Computed values

r²SCAN predicts that the I_Si defect in Si (silicon) (q = +2, 1 unpaired spin) has an I off-site displacement Δr of 0.01 Å.